Computed values

crystal  symmetry  system  functional  remark  result
ZrSiO4  I41/amd  -  WC  -  calculated direct gap E_g,dir 4.869 eV
HgMg3S2Se2(11-20)  #156  10.4 Å thick film  LDA  doubtful: it includes the strain energy of another functional's geometry  surface formation energy 0.51 J/m²
HgZnSSe  #156  neutral Zn_Hg (site 4 of 4), 48-atom supercell, elemental reference states  PBE  -  formation energy E_f -1.31 eV
CaMn2O4  #15  neutral Mn_Ca, 28-atom host supercell  PBE  -  cell spin magnetic moment 5 μB; largest local magnetic moment (spin contribution) 4.423 μB